Calculated properties

r²SCAN+D3(BJ)-ATM run on CuS2 (11-20) surface (space group R-3m, rhombohedral), 12.7 Å film finished: WF = 5.2 eV
DFT (LDA) run on Sn5S6Se4, As atom occupying a S lattice site (site 2 of 3) in a sheet, 1 in 12 (remark: doubtful) finished: WF = 6.5 eV
r²SCAN+SOC run on Zr4AuAs (101) surface (space group P4/mcc, tetragonal), 4.2 Å film finished: WF = 3.7 eV
optPBE-vdW run on Sc3CP (space group Cmcm), (110) surface, 13.3 Å film finished: WF = 3.6 eV
DFT-PBEsol run on NbTi5C6 (010) surface (space group C2/m, monoclinic), 13.8 Å film finished: WF = 3.9 eV
DFT-HSE06 run on SrMg2Au (110) surface (space group Cmcm, orthorhombic), 4.1 Å film (remark: doubtful) finished: WF = 3.0 eV
r²SCAN+rVV10+SOC run on AuAg (001) surface (space group Pmma, orthorhombic), 5.0 Å film finished: WF = 5.0 eV
DFT-PBEsol run on Ta5W6Mo (001) surface (space group Immm, orthorhombic), 6.8 Å film finished: WF = 4.8 eV
DFT-PBEsol run on Hf4NbC2N3 (110) surface (space group I4mm, tetragonal), 9.0 Å film (remark: doubtful) finished: WF = 2.7 eV
DFT (LDA) run on LaRhPdP2 (space group P4/nmm), (100) surface, 8.4 Å film finished: WF = 4.3 eV
DFT (LDA) run on ScHfIrCo (110) surface (space group F-43m, cubic), 9.0 Å film finished: WF = 3.9 eV
DFT-r2SCAN run on CuPd6AuSn4 (10-10) surface (space group P-3m1, trigonal), 7.8 Å film finished: WF = 4.5 eV